Computed values

We ran r2SCAN+rVV10 on the reaction HfCp(NMe2)3 → Hf(C5H5)(NMe2)2* + NMe2* (HfCp(NMe2)3 = (cyclopentadienyl)tris(dimethylamido)hafnium) at a full inhibitor layer of ethanol (bound by EtOH → C2H5O* + ½ H2; 5.7 per nm²) on bare Ru(0001) (1.57 nm² cell) (remark: not checked against measurements; an unconfirmed saddle; includes a rearrangement of the surface; the inhibitors move aside, over an unknown barrier) and found that its transition-state energy referenced to the reactants at infinite separation is 1.27 eV, its barrier height measured from the adsorbed state is 1.91 eV and its transition-state energy difference between the inhibited and uninhibited surfaces (inhibited − uninhibited, each at its best site) is 3.75 eV.
When the reaction Si-N + H2O → Si-OH + H-N of one molecule with one Si-N bond in amorphous hydrogenated silicon carbonitride (a-SiCN:H) containing 21 at.% hydrogen (Si₄₆N₃₂C₂₆H₂₈ model) (lowest value found among bonds of this type) is calculated with r2SCAN on r2SCAN+rVV10 geometries (remark: barely checked against measurements; the glass is a bond-switching model; this glass's gap and easiest reactions may be those of defects; probably about 0.2 eV too low, to judge by coupled cluster on molecules), the reaction barrier measured from the free molecule and the empty glass is 0.21 eV.
We ran ωB97M-V//r2SCAN+rVV10 on the reaction O-H* + MoO2Cl2 → O-MoO2Cl* + HCl at a full inhibitor layer of dichlorodimethylsilane (bound by SiMe2Cl2 + H* → SiC2H6Cl* + HCl; 3.6 per nm²), less one molecule per cell, on amorphous Al₂O₃ with 7.2 OH/nm² (supercell area of 1.11 nm²) (remark: not checked against measurements; one patch of a glass that a learned potential made; the slab has a lower form) and found that its transition-state energy referenced to the reactants at infinite separation is 0.64 eV, its barrier height measured from the adsorbed state is 1.32 eV, its ΔE_rxn (separated reactants → adsorbed products) is 0.32 eV and its ΔE_rxn (separated reactants → separated products) is -0.05 eV.
When the reaction [C4H7O]* + HfCl4 → Cl* + [C4H7O]HfCl3* at a full inhibitor layer of butanal (bound by butanal → C4H7O* + ½ H2; 6.1 per nm²) on bare (0001) face of cobalt (supercell area of 1.47 nm²) is calculated with rev-vdW-DF2//r2SCAN+rVV10 (remark: not checked against measurements; a higher saddle may lie on the way; the top may be a constrained point on the way into the layer), the transition-state energy referenced to the reactants at infinite separation is 2.69 eV.
When the reaction [C4H9S]* + SiH2(NEt2)2 → NEt2* + [C4H9S]SiH2(NEt2) (SiH2(NEt2)2 = bis(diethylamino)silane) at a full inhibitor layer of butanethiol (bound by BuSH → C4H9S* + ½ H2; 5.9 per nm²) on bare Mo(110) (1.54 nm² cell) is calculated with optB88-vdW//r2SCAN+rVV10 (remark: not checked against measurements; a structure isn't fully relaxed; from a constrained structure, not a true saddle), the transition-state energy referenced to the reactants at infinite separation is 6.66 eV and the barrier height measured from the adsorbed state is 7.37 eV.
When the reaction Mo(cht)(CO)3 → Mo(cht)(CO)2* + CO* (Mo(cht)(CO)3 = tricarbonyl(cycloheptatriene)molybdenum) on bare (111) face of copper (supercell area of 0.88 nm²) is calculated with RPBE//r2SCAN+rVV10 (remark: r2SCAN+rVV10 missed its lab check on barriers; a higher saddle may lie on the way), the transition-state energy referenced to the reactants at infinite separation is 1.91 eV.
When the reaction O-H* + Hf(OiPr)4 → O-Hf(OiPr)3* + iPrOH (Hf(OiPr)4 = tetraisopropoxohafnium) at a full inhibitor layer of acetic acid (bound by AcOH + OH* → C2H3O2* + H2O; 3.4 per nm²) on amorphous SiO2 with 4.1 OH per nm² (1.45 nm² cell) is calculated with rev-vdW-DF2//r2SCAN+rVV10 (remark: not checked against measurements; from a constrained structure, not a true saddle; one patch of a glass that a learned potential made; the slab has a lower form; the true top may be higher), the transition-state energy referenced to the reactants at infinite separation is -0.44 eV, the barrier height measured from the adsorbed state is 0.89 eV and the transition-state energy difference between the inhibited and uninhibited surfaces (inhibited − uninhibited, each at its best site) is 0.73 eV.
We ran optB88-vdW//r2SCAN+rVV10 on the reaction Ru(dmbd)(CO)3 → Ru(CO)3* + dmbd* (Ru(dmbd)(CO)3 = tricarbonyl(2,3-dimethylbutadiene)ruthenium) at a full inhibitor layer of butanethiol (bound by BuSH → C4H9S* + ½ H2; 5.6 per nm²), less one molecule per cell, on bare TiN(100) (1.78 nm² cell) (remark: not checked against measurements; from a constrained structure, not a true saddle; the inhibitors move aside, over an unknown barrier; the reference layer relaxed to a lower form) and found that its transition-state energy referenced to the reactants at infinite separation is 4.24 eV and its transition-state energy difference between the inhibited and uninhibited surfaces (inhibited − uninhibited, each at its best site) is 5.16 eV.
We ran rev-vdW-DF2//r2SCAN+rVV10 on the reaction O-H* + HfCl4 → O-HfCl3* + HCl at a full inhibitor layer of 3-hexyne (bound by hexyne + H* → C6H11*; 2.5 per nm²), less one molecule per cell, on amorphous HfO2 with 6.7 OH per nm² (1.19 nm² cell) (remark: not checked against measurements; one patch of a glass that a learned potential made) and found that its transition-state energy referenced to the reactants at infinite separation is -1.07 eV, its barrier height measured from the adsorbed state is 0.36 eV, its transition-state energy difference between the inhibited and uninhibited surfaces (inhibited − uninhibited, each at its best site) is 0.24 eV, its ΔE_rxn (separated reactants → adsorbed products) is -1.57 eV and its ΔE_rxn (separated reactants → separated products) is -1.08 eV.
When the reaction Ru(dmbd)(CO)3 → RuC9H10O3(NH2)* (in which the surface's Si-N bond parts, with what it took from the surface in brackets; Ru(dmbd)(CO)3 = tricarbonyl(2,3-dimethylbutadiene)ruthenium) at a full inhibitor layer of acetic acid (bound by AcOH + NH2* → C2H3O2* + NH3; 4.3 per nm²) on amorphous Si3N4 with 4.3 NH2 and 4.3 NH per nm² (1.16 nm² cell) is calculated with rev-vdW-DF2//r2SCAN+rVV10 (remark: not checked against measurements; its edge-sharing tetrahedra may be unusually reactive; one patch of a glass that a learned potential made; the slab has a lower form), the transition-state energy referenced to the reactants at infinite separation is 1.08 eV, the barrier height measured from the adsorbed state is 1.69 eV, the transition-state energy difference between the inhibited and uninhibited surfaces (inhibited − uninhibited, each at its best site) is 0.08 eV and the ΔE_rxn (separated reactants → adsorbed products) is -0.35 eV.
When the reaction Si-O + H2O → Si-OH + H-O of one molecule with one Si-O bond in amorphous SiO2 with one OH group to six Si (modelled as Si36O75H6) (at one 1.62 Å bond picked as typical, with the attacked Si bonded to 4 O, and the leaving O to 2 Si at an angle of 131° to the bond) is calculated with r2SCAN+rVV10 (remark: barely checked against measurements; the glass is a bond-switching model; probably about 0.2 eV too low, to judge by coupled cluster on molecules), the reaction barrier measured from the free molecule and the empty glass is 1.15 eV and the ΔE‡ relative to the molecule's lowest minimum beside the bond is 1.44 eV.
When the reaction Mo(CO)6 → Mo(CO)5* + CO* at a full inhibitor layer of pyridine (bound by pyridine → C5H4N* + ½ H2; 4.7 per nm²), less one molecule per cell, on bare (110) face of tungsten (supercell area of 1.48 nm²) is calculated with rev-vdW-DF2//r2SCAN+rVV10 (remark: not checked against measurements; from a constrained structure, not a true saddle; other bonds change too; the inhibitors move aside, over an unknown barrier; the top may be a constrained point on the way into the layer), the transition-state energy referenced to the reactants at infinite separation is -0.06 eV and the transition-state energy difference between the inhibited and uninhibited surfaces (inhibited − uninhibited, each at its best site) is 4.79 eV.
We ran HSE06-D3(BJ)//r2SCAN+rVV10 on the reaction [C2H3O2]* + HfCl4 → Cl* + [C2H3O2]HfCl3* at a full inhibitor layer of acetic acid (bound by AcOH + OH* → C2H3O2* + H2O; 5.7 per nm²), less one molecule per cell, on native cobalt oxide, modelled as wurtzite CoO(0001) with 5.7 bridging OH/nm² (supercell area of 1.40 nm²) (remark: not checked against measurements; from a constrained structure, not a true saddle; the constraint may raise the top) and found that its transition-state energy referenced to the reactants at infinite separation is -0.56 eV and its barrier height measured from the adsorbed state is 1.65 eV.
When the reaction O-H* + MoCl5 → O-MoCl4* + HCl at a full inhibitor layer of acetylacetone (enol) (bound by Hacac + OH* → C5H7O2* + H2O; 3.0 per nm²) on hydroxylated m-ZrO₂(1̄11) surface (4.5 bridging OH/nm²) (supercell area of 1.33 nm²) is calculated with rev-vdW-DF2//r2SCAN+rVV10 (remark: not checked against measurements; an unconfirmed saddle), the transition-state energy referenced to the reactants at infinite separation is 1.49 eV and the transition-state energy difference between the inhibited and uninhibited surfaces (inhibited − uninhibited, each at its best site) is 3.19 eV.
We ran r2SCAN+rVV10 on the reaction MoO2Cl2 → MoO2Cl* + Cl* at a full inhibitor layer of butanethiol (bound by BuSH → C4H9S* + ½ H2; 5.4 per nm²) on bare (111) face of platinum (supercell area of 1.67 nm²) (remark: not checked against measurements; from a constrained structure, not a true saddle; the top may be a constrained point on the way into the layer) and found that its transition-state energy referenced to the reactants at infinite separation is 0.89 eV and its transition-state energy difference between the inhibited and uninhibited surfaces (inhibited − uninhibited, each at its best site) is 2.48 eV.
We ran r2SCAN+rVV10 on the reaction O-[C3H9Si]* + Ru(EtCp)2 → O-Ru(EtCp)* + [C3H9Si]EtCp (Ru(EtCp)2 = bis(ethylcyclopentadienyl)ruthenium) at a full inhibitor layer of (dimethylamino)trimethylsilane (bound by SiMe3(NMe2) + H* → SiC3H9* + C2H7N; 3.4 per nm²) on 2×1 reconstruction of Si(100) with one OH and one H coadsorbed on each dimer and OH at the same end of every dimer in a row (supercell area of 1.18 nm²) (remark: not checked against measurements; from a constrained structure, not a true saddle) and found that its transition-state energy referenced to the reactants at infinite separation is 6.12 eV.